Calculated properties

formula & system & method & remark & result \\
\hline
Ir(111), with a quarter layer of O in fcc hollows (2×2) & band of the bend of OH bonded to two Ir (the higher in wavenumber of 2 such; one mode per cell) at the reacting site after the step Ru(EtCp)2 → C14H17Ru* + H* (Ru(EtCp)2 dissociates at a C-H bond of an ethyl's CH3), 1.0 nm² cell & r²SCAN+rVV10 & such values missed their lab check in r2SCAN+rVV10; the product may have lower forms & ν̃_harm 750 cm⁻¹; harmonic frequency of the deuterated isotopologue (D replacing H) 550 cm⁻¹ \\
amorphous InGaZnO_x (In/Ga/Zn molar ratio 1/3/6) & O atom (bonded to 1 Ga and 2 Zn; 2.72 Å from the defect) at interstitial H (charge -1; as H on metal; nearest metals Zn at 1.6 Å, Zn at 1.8 Å, Ga at 2.5 Å, Zn at 3.1 Å and Zn at 3.3 Å) & r2SCAN & not checked against measurements; a learned potential made the glass; usually not the lowest form at this charge; without the cell's charged background, about 0.2 eV higher per unit of positive charge; with the core hole its sign may differ & initial-state O 1s binding energy relative to the average for oxygen in the defect-free film -0.54 eV; O 1s binding energy shift in the initial-state approximation, relative to the same atom without the defect -0.38 eV \\